DFT results

- amorphous Ga2O3, O atom (of a hydroxyl; neighbours Ga at 1.84 Å (which has 4 O), Ga at 1.87 Å (5 O); H at 1.006 Å; 1.01 Å from the defect) at interstitial H (charge +1; as a hydroxyl; nearest metals Ga at 2.3 Å, Ga at 2.4 Å, Ga at 2.4 Å, Ga at 2.8 Å and Ga at 3.0 Å): HSE06 ΔSCF on r2SCAN geometries (remark: a learned potential made the glass; without the cell's charged background, about 0.2 eV higher per unit of positive charge) XPS chemical shift ΔEb of the O 1s level relative to its mean in the defect-free film 1.43 eV
- a-InGaZnO4 (cooling rate 270 K/ps), O atom (bonded to 1 In, 1 Ga and 1 Zn; 3.18 Å from the defect) at an O vacancy (charge 0; the missing O was bonded to 3 In and 1 Ga; nearest metals In at 1.5 Å, In at 2.1 Å, In at 2.4 Å, Ga at 2.8 Å and In at 3.7 Å): DFT-r2SCAN (remark: such values missed their lab check; a learned potential made the glass) ¹⁷O quadrupole coupling constant (C_Q) 4.33 MHz, electric field gradient asymmetry parameter 0.80